Calculated properties

a-SiO2 with 4.1 surface OH sites per nm², band of the bend of CH bonded to two C and Hf (the 6th highest in wavenumber of 6 such; 3 modes per cell) at the reacting site after the step O-H* + (O)2Hf(C5H5)(NMe2)* → (O)3Hf(C5H5)* + HNMe2 (earlier: HfCp(NMe2)3 binds at O-H and loses NMe2 as HNMe2, then the grafted group loses NMe2 as HNMe2 to another O-H), in-plane cell area of 1.5 nm² by rev-vdW-DF2 (remark: such values missed their lab check in r2SCAN+rVV10; one small patch, and a learned potential made the glass; the product may have lower forms) => intensity-weighted mean harmonic frequency 809 1/cm